{"compound": "low-density a-InGaZnO4 model with ρ = 5.53 g·cm⁻³", "system": "O atom (bonded to 1 In and 3 Zn; 3.32 Å from the defect) at interstitial H (charge +1; as a hydroxyl; nearest metals In at 2.6 Å, In at 2.6 Å, Zn at 2.8 Å, Ga at 3.0 Å and Ga at 3.0 Å)", "method": "LAK on r2SCAN geometries", "remark": "such values missed their lab check; a learned potential made the glass", "¹⁷O NMR quadrupolar coupling parameter C_Q [MHz]": 2.87}
{"compound": "elementary step MoOI2* + * → MoI2* + O* on Mo(321)", "method": "harmonic transition-state theory on RPBE//rev-vdW-DF2", "remark": "a bond is so stretched that an adsorbate may be little more than its pieces; the barrier may be far too high, as the path may not begin at the reactant's lowest pose", "log10(kf/s⁻¹) at 200 °C": 7.0, "log10(kf/s⁻¹) at 300 °C": 8.0, "log10(kf/s⁻¹) at 400 °C": 8.7}
{"compound": "isolated neutral Si–Tc atom pair", "system": "lowest-energy electronic state found", "method": "scalar-relativistic r2SCAN", "energy of the second-lowest electron configuration found relative to the lowest at r = 0.2 Å [eV]": 0.49, "energy of the second-lowest electron configuration found relative to the lowest at r = 0.25 Å [eV]": 0.61, "energy of the second-lowest electron configuration found relative to the lowest at r = 0.3 Å [eV]": 0.63, "energy of the second-lowest electron configuration found relative to the lowest at r = 0.35 Å [eV]": 0.59, "energy of the second-lowest electron configuration found relative to the lowest at r = 0.4 Å [eV]": 0.52, "energy of the second-lowest electron configuration found relative to the lowest at r = 0.6 Å [eV]": 0.47}
{"compound": "rutile-structured TiO2 with Ti-site C substitution (1 in 8 f.u.)", "system": "stress-free, space group Cm, the ideal rutile cell's axes a ≤ b", "method": "r2SCAN+rVV10", "remark": "not checked against measurements", "unit-cell edge length a [Å]": 4.606, "cell parameter along the b axis [Å]": 4.666, "c [Å]": 2.927, "unit-cell volume per formula unit (V/Z) [Å3]": 31.45, "largest deviation of α, β or γ from 90° [°]": 1.1}
{"compound": "amorphous multicomponent oxide with In, Ga and Zn cations in a mole ratio of 1:2:1", "system": "Zn atom (neighbours O at 1.94, 1.94 and 1.96 Å; H at 1.74 Å; nearest metal Zn at 3.14 Å; 1.74 Å from the defect) at an O vacancy holding one H (charge +1; as H on metal; the missing O was bonded to 1 In, 2 Ga and 1 Zn; nearest metals Zn at 1.9 Å, In at 2.0 Å, Ga at 2.4 Å, Ga at 2.9 Å and Ga at 3.2 Å)", "method": "LAK on r2SCAN geometries", "remark": "such values missed their lab check; a learned potential made the glass; includes a lasting rearrangement of the glass", "C_Q(⁶⁷Zn) [MHz]": 17.7, "asymmetry ηQ of the quadrupole coupling tensor": 0.47}
{"compound": "4H-carborundum", "system": "Mg substitutional on Si adjacent to a C-on-Si antisite defect, 4H polytype, charge 0, C1 but nearly Cs symmetry, local vibrational mode: the 2nd highest of 4", "method": "DFT (r2SCAN)", "remark": "the ground state's spin is unsure; may lie within the host's longitudinal optical band", "proportion of the vibrational mode's kinetic energy localised on the carbon of the defect": 0.45, "fractional contribution to the mode kinetic energy from one C neighbor 1.42 Å from the defect's C": 0.16, "fraction of the mode's kinetic energy on one C atom 1.56 Å from the defect C (larger fraction of 2 such atoms)": 0.10, "fraction of the mode's kinetic energy on a C atom 1.56 Å from the defect C (smaller fraction of 2 such atoms)": 0.10, "angle between the c axis and the displacement of the defect C atom [°]": 90}
{"compound": "divanadium nitride (V2N)", "space_group": "P-31m, #162", "system": "neutral vanadium vacancy, with pure vanadium as the reservoir for the removed atom", "method": "RPBE on rescaled r2SCAN geometries", "remark": "not checked against measurements", "E_f [eV]": 2.48}
{"compound": "reaction Al(dmap)(CH3)2* → Al(dmap)(CH3)* + CH3* on Cu(111)", "system": "dmap: 1-dimethylamino-2-propoxide", "method": "RPBE//rev-vdW-DF2", "transition-state energy referenced to the vapour-phase reactant [eV]": 1.38}
{"compound": "the gas-phase dissociative electron attachment e⁻ + ZrH4 → ZrH3 + H⁻", "method": "ωB97M-V//ωB97X-D3(BJ)", "remark": "not checked against measurements", "0 K thermochemical threshold energy [eV]": 2.31}
{"compound": "amorphous multicomponent oxide with In, Ga and Zn cations in a mole ratio of 2:1:1", "system": "Ga atom (neighbours O at 1.82, 1.85 and 1.88 Å; H at 1.69 Å; nearest metal In at 2.98 Å; 1.69 Å from the defect) at an O vacancy holding one H (charge -1; as H on metal; the missing O was bonded to 1 In and 2 Ga; nearest metals Ga at 1.8 Å, In at 2.1 Å, Ga at 2.7 Å, In at 3.2 Å and Zn at 3.3 Å)", "method": "HSE06 on r2SCAN geometries", "remark": "such values missed their lab check; a learned potential made the glass; it may ionize in a larger cell; metals trap two of the electrons, and in HSE06 such forms are almost never as stable as charge +1; includes a lasting rearrangement of the glass", "⁷¹Ga quadrupole coupling C_Q (eQV_zz/h) [MHz]": 20.6, "asymmetry ηQ of the quadrupole coupling tensor": 0.69}
{"compound": "the gas-phase dissociative ionization e⁻ + Ti(NMe2)(OH)3 → Ti(NMe2)(OH)2 + OH⁺ + 2 e⁻", "method": "r2SCAN-D4//ωB97X-D3(BJ)", "remark": "not checked against measurements", "0 K thermochemical threshold energy [eV]": 17.69}
{"compound": "the gas-phase reaction AlH2(MeCp) → AlH + MeCpH", "system": "MeCpH: 1-methylcyclopentadiene", "method": "PBE0-D3(BJ)", "remark": "not checked against measurements", "molar enthalpy of reaction at 298 K [kJ/mol]": 214.8, "ΔS at 298 K and 1 bar [J/(mol K)]": 144}
{"compound": "shorted capacitor of monoclinic (P21/c) Hf0.5Zr0.5O2 (001) between Ti-ended TiN(111) electrodes", "system": "8 cation planes thick, ordered alloy, clamped to the polar phase's lattice, twofold axis a along the polar phase's long axis, rock-salt TiN strained to fit the film, abrupt single-domain model", "method": "LDA on r2SCAN+rVV10 geometries", "remark": "not checked against measurements; the reference film became distorted at an interface", "energy relative to the same capacitor with the film in the polar phase [meV per formula unit]": 19, "part of the energy relative to the polar capacitor that comes from the two interfaces and the field [J/m²]": 0.59}
{"compound": "an O vacancy with added F near the interface of amorphous HfO2 on amorphous SiO2", "system": "0.3 Å into the amorphous HfO2 from interface 1", "method": "hybrid DFT (HSE06)", "remark": "one site in one model; a lower structure may be missing; its depth differs with its charge; not checked against measurements", "ΔE_pass relative to F2 molecules, EF at mid-gap of a-HfO2 (negative = exothermic) [eV]": -4.88, "energy of reaction for passivation from HF with 1/2 H2 given off, Fermi energy at midgap of amorphous HfO2 (negative = exothermic) [eV]": -1.98}
{"compound": "Ce-alloyed polar Pca2₁ Hf0.5Zr0.5O2 with Ce on 6.25% of cation sites", "system": "εxx = εyy = 0% referred to the polar phase's (001) plane, this phase's own lowest-energy orientation, one SQS realization, Hf15Zr15Ce2O64", "method": "HSE06 on r2SCAN+rVV10 geometries", "remark": "not checked against measurements", "energy above the polar Pca2_1 film [meV per formula unit]": 0.0}
{"compound": "amorphous multicomponent oxide with In, Ga and Zn cations in a mole ratio of 1:3:6", "system": "O atom (bonded to 2 Ga and 1 Zn; 3.47 Å from the defect) at interstitial H (charge -1; as a hydroxyl; nearest metals Zn at 2.5 Å, Zn at 2.6 Å, Zn at 2.7 Å, Ga at 2.8 Å and Ga at 2.8 Å)", "method": "DFT (r2SCAN)", "remark": "such values missed their lab check; a learned potential made the glass; metals trap two of the electrons, and in HSE06 such forms are almost never as stable as charge +1", "¹⁷O NMR quadrupolar coupling parameter C_Q [MHz]": 4.46, "asymmetry ηQ of the quadrupole coupling tensor": 0.58}